[r²SCAN] amorphous mixed oxide of indium, gallium and zinc in the atomic proportions 1:2:1, O atom (bonded to 3 Ga and 1 Zn; 3.05 Å from the defect) at an O vacancy (charge +2; the missing O was bonded to 1 In and 2 Ga; nearest metals In at 2.4 Å, Ga at 2.4 Å, Zn at 2.7 Å, Zn at 2.8 Å and Zn at 3.0 Å) (remark: such values missed their lab check; a learned potential made the glass): quadrupole coupling C_Q of ¹⁷O = 3.20 MHz, field-gradient asymmetry η = 0.70
[RPBE//r2SCAN+rVV10] O/Pd(111) with 3.8 O atoms nm⁻² adsorbed on the originally clean surface, reaction H2O(g) → O(surface) + H2(g), 0.79 nm² cell (remark: r2SCAN+rVV10 missed its lab check; its electronic state is in doubt; r2SCAN+rVV10's magnetism here may be an artefact): mean reaction energy (from zero up to this coverage) = 1.49 eV
[PBEsol] hexagonal germania, Cu interstitial migration, path: the lowest for long-range travel along one line, charge +2 (remark: a rival form or path lies close; not checked against measurements): migration volume (positive if pressure raises the barrier) = 2.8 Å³
[r2SCAN+rVV10] F/Ge(100)-(2×1) with F-Ge-Ge-F dimers, etch step (*Ge)2(*GeF)GeF + HF(g) → (*Ge)2GeF2 + *GeHF (HF breaking the Ge-Ge dimer bond), 1.28 nm² cell: zero-point correction to the activation barrier (from the adsorbed state) = -0.04 eV, zero-point correction to the adsorption energy before reaction = 0.06 eV
[r2SCAN+rVV10] Pb/F co-substituted rutile TiO2 (1 Ti-site Pb and 2 O-site F per 16 f.u.), lowest arrangement found, stress-free, space group C2 (remark: not checked against measurements; the rutile cell can't hold a distortion that may lower it): share of O in the valence band edge = 0.42, share of Pb in the valence band edge = 0.34, share of Ti in the valence band edge = 0.23, share of Ti in the conduction band edge = 0.95, share of O in the conduction band edge = 0.05
[LAK on r2SCAN geometries] amorphous mixed oxide of indium, gallium and zinc in the atomic proportions 3:2:1, H atom (neighbours Ga at 1.57 Å (which has 3 O), Zn at 1.77 Å (4 O); nearest O at 2.52 and 2.57 Å) at an O vacancy holding one H (charge -1; as H on metal; the missing O was bonded to 1 In, 1 Ga and 2 Zn; nearest metals Ga at 1.8 Å, Zn at 2.1 Å, In at 2.4 Å, Zn at 2.7 Å and Ga at 3.2 Å) (remark: such values missed their lab check, which had only other elements; a learned potential made the glass; it may ionize in a larger cell; metals trap two of the electrons, and in HSE06 such forms are almost never as stable as charge +1): quadrupole coupling C_Q of ²H = 0.106 MHz, field-gradient asymmetry η = 0.03
[CCSD(T)//ωB97X-D3(BJ)] protonolysis reaction Sn(CH3O)3Cl(g) + CH3OH(g) → Sn(CH3O)4(g) + HCl(g): reaction enthalpy at 298 K = 58.8 kJ/mol
[rev-vdW-DF2] subsurface carbon occupying an interstitial position in Mo(100), 1.3 C atoms/nm², most stable site 2.15 to 4.3 Å deep: height of C above the clean surface's top atoms = -4.49 Å, distance from C to the nearest Mo = 1.96 Å, Bader charge of C = -1.41 e
[rev-vdW-DF2] dissociation of adsorbed N2O into adsorbed N2 and O on CO-precovered Rh(111) (9.9 CO per nm²), 1.01 nm² cell (remark: the saddle is mainly another motion than the bond's breaking): N-O distance in the transition state (breaking bond) = 1.26 Å, magnitude of the transition state's imaginary frequency (rigid slab) = 170 cm-1, net Bader charge on the adsorbate in the transition state = -0.32 e, zero-point correction to the forward barrier = -0.06 eV
[HSE06] O vacancy with added H near the interface of orthorhombic Hf0.5Zr0.5O2(100) on amorphous SiO2, 3.0 Å into the orthorhombic Hf0.5Zr0.5O2 from interface 1 (remark: one site in one model; the passivant doesn't stay bonded at the defect; this method missed its lab check): isotropic Hf-177 hyperfine coupling of the atom with the most spin (charge state +2) = 130.5 MHz
[LAK on r2SCAN geometries] amorphous mixed oxide of indium, gallium and zinc in the atomic proportions 1:3:6, Ga atom (bonded to 5 O; 3.97 Å from the defect) at an O vacancy with one H 2.4 Å away (charge -1; as H on metal; the missing O was bonded to 2 In, 1 Ga and 1 Zn; the metals nearest to the vacant site are In at 1.7 Å, Ga at 1.9 Å, Zn at 2.3 Å, In at 2.6 Å and Zn at 3.4 Å) (remark: such values missed their lab check; a learned potential made the glass; it may ionize in a larger cell; metals trap two of the electrons, and in HSE06 such forms are almost never as stable as charge +1): quadrupole coupling C_Q of ⁷¹Ga = 23.6 MHz
[PBEsol] TaAl3 (tantalum trialuminide) (space group I4/mmm), D022 structure, under a constant hydrostatic tension of 2 GPa, in tension along [100], other stresses relaxed, stress and strain counted from the hydrostatic state: true tensile stress (at 1% tensile strain) = 2.07 GPa, true tensile stress (at 2.5% tensile strain) = 5.07 GPa, true tensile stress (at 5% tensile strain) = 9.83 GPa, true tensile stress (at 7.5% tensile strain) = 14.0 GPa, true tensile stress (at 10% tensile strain) = 17.3 GPa, true tensile stress (at 12.5% tensile strain) = 19.7 GPa
[r2SCAN-D4//ωB97X-D3(BJ)] Ti(CH3)Cl3 + SiCl2 → Ti(SiCl2CH3)Cl3 (insertion, gas phase) (remark: the same calculation in ωB97M-V missed its lab check on activation energies): activation enthalpy at 298 K (from separated reactants, singlet path) = 0.1 kJ/mol
[DD-PBE0 on HSE06 geometries] 4H-SiC (space group P63mc), B on Si's site next to Mg on Si's site, 4H polytype, charge 0, spin 3/2, on the quasi-cubic site of Si and the quasi-cubic site of Si, about C1 symmetry, nucleus: Mg with 4 C at 2.12 to 2.16 Å, part of the defect, 2.12 Å from the atom with the most spin (remark: the ground state is unsure): net spin on the atom (in its Voronoi cell) = 0.150 electrons
[PBEsol on HSE06 geometries] m-zirconium dioxide, Si(Zr)-C(O) pair, charge +1, spin 1/2, on the O site with 4 Zr at a mean 2.21 Å, about C1 symmetry, nucleus: O with 1 Si at 1.65 Å and 2 Zr at 2.13 to 2.20 Å, 2.68 Å from the atom with the most spin (remark: this charge is never the stable one): isotropic ¹⁷O hyperfine coupling a = -4.01 MHz, axial ¹⁷O hyperfine coupling b (A∥ = a + 2b) = -1.59 MHz, quadrupole coupling eQVzz/h of ¹⁷O = -2.78 MHz, net spin on the atom (in its Voronoi cell) = 0.011 electrons
[r2SCAN on r2SCAN+rVV10 geometries] pristine α-Al2O3(1-102), Si atom (in C3H9Si; bonded to 3 C, and to O of the surface) of reacted SiMe3Cl (split into C3H9Si (on O) and Cl (on Al)), coverage 0.82 per nm² (remark: other products may be lower): Bader charge of Si (ground state) = 2.88 e, Bader charge of Si (with the core hole, counting its charge) = 2.12 e, adsorbate's gain of Bader electrons with the core hole (which overstates the charge transfer) = 0.25